Calculated properties

an extra Co atom in amorphous Nb2O5 (charge +3, Fermi level at mid-gap, mean over cells' lowest sites) was studied in r²SCAN (remark: not checked against measurements; a learned potential made the glass; the glass settled further in some cells), where its solution energy (against bulk Co) equals -1.55 eV and its solution energy (against a free Co atom) equals -6.18 eV.
an extra Sb atom in organosilicate glass (SiCOH) with one methyl group to three Si (charge +1, Fermi level at mid-gap, mean over cells' lowest sites) was studied in r2SCAN+rVV10 on r2SCAN geometries (remark: not checked against measurements; the glass is a bond-switching model), where its solution energy (against bulk Sb) equals 2.65 eV and its solution energy (against a free Sb atom) equals -0.14 eV.
Y on Nb's site in Nb4N3 [I4/mmm] (the lowest of the inequivalent sites) was studied in optB86b-vdW on r2SCAN geometries (remark: not checked against measurements), where its solution energy (against bulk Y and bulk Nb) equals -0.46 eV.
Nb on Zr's site in Zr [P63/mmc] was studied in r²SCAN (remark: not checked against measurements), where its solution energy (against bulk Nb) equals 0.68 eV.
Within PBEsol on r2SCAN geometries, a single La interstitial in low-density amorphous SiO2 (q = +1, EF = Eg/2 above the VBM, average of the lowest-energy sites of all cells) (remark: not checked against measurements; the glass is a bond-switching model) is found to have a solution energy (against bulk La) of -1.14 eV and a solution energy (against a free La atom) of -5.88 eV.
Within r²SCAN, the point defect Ag_Ni in trigonal Ni2Al3 [P-3m1] (element-rich limits at μi = μi(pure element) or where a vacancy formation energy reaches zero, other compounds neglected) (remark: not checked against measurements) is found to have a solution energy (Ni-rich, Ag from bulk Ag) of 1.78 eV and a solution energy (Al-rich, Ag from bulk Ag) of 0.18 eV.
V on Ta's site in TaN [P-6m2] (rich limits set by the pure elements or spontaneous vacancies, ignoring other compounds) was studied in RPBE on r2SCAN geometries (remark: not checked against measurements), where its solution energy (Ta-rich, V from bulk V) equals 0.19 eV and its solution energy (N-rich, V from bulk V) equals -1.70 eV.
F trapped at a vacancy of C in HfC [Fm-3m] (F next to 6 Hf, including the vacancy's formation, F taken from HF with release of H2, removed C referred to the pure element) was studied in r²SCAN (remark: not checked against measurements), where its solution energy (without zero-point energy) equals -0.54 eV and its solution energy (with zero-point energy) equals -0.61 eV.